| formula | space group | system | theory | remark | result |
|---|---|---|---|---|---|
| Cd2Mn2SSe3 | R3m | - | SevenNet-l3i5 (machine-learned potential) | not the ground state | minimum optical phonon frequency ω_min at the Γ point (imaginary modes negative) 37.30 1/cm |
| GaCo2Fe | Fm-3m | [111] axis strained uniaxially by -0.75% | HSE06 | - | minimum optical phonon frequency ω_min at the Γ point (imaginary modes negative) 197.6 1/cm |
| AuNi2Pt3 | P4/mmm | at a pressure of 2.5 GPa | EAM (force field) | - | minimum optical phonon frequency ω_min at the Γ point (imaginary modes negative) 54.56 1/cm |
| InTlNa2Br4 | P2/m | [100] axis strained uniaxially by -1.5% | MACE-MPA-0 (machine-learned potential) | - | minimum optical phonon frequency ω_min at the Γ point (imaginary modes negative) 26.20 1/cm |
| ZnMg2S3 | Cc | lattice fixed to that of Mg2ZnSe3 | PET-OMat-S (machine-learned potential) | - | minimum optical phonon frequency ω_min at the Γ point (imaginary modes negative) 81.50 1/cm |
| Ag2CuSbTe4 | I-42m | +1% uniaxial strain along [100] | r2SCAN | - | minimum optical phonon frequency ω_min at the Γ point (imaginary modes negative) 36.92 1/cm |
| TiNi5 | Cmmm | - | SevenNet-l3i5 (machine-learned potential) | - | minimum optical phonon frequency ω_min at the Γ point (imaginary modes negative) 157.2 1/cm |
| RhNb | P2/m | - | r2SCAN | - | minimum optical phonon frequency ω_min at the Γ point (imaginary modes negative) 72.22 1/cm |
| TiSi2C3 | P3m1 | - | PBEsol | - | minimum optical phonon frequency ω_min at the Γ point (imaginary modes negative) 128.4 1/cm |
| PdIrBaO6 | P312 | -1.6% (0001) biaxial strain | r2SCAN | - | minimum optical phonon frequency ω_min at the Γ point (imaginary modes negative) 87.05 1/cm |
| BaHfN2 | P4/nmm | - | PBEsol | - | minimum optical phonon frequency ω_min at the Γ point (imaginary modes negative) 66.80 1/cm |
| HfSi2GeO8 | Cmm2 | - | PBEsol | - | minimum optical phonon frequency ω_min at the Γ point (imaginary modes negative) 50.14 1/cm; average high-frequency dielectric constant 4.231; mean long-wavelength refractive index 2.057 |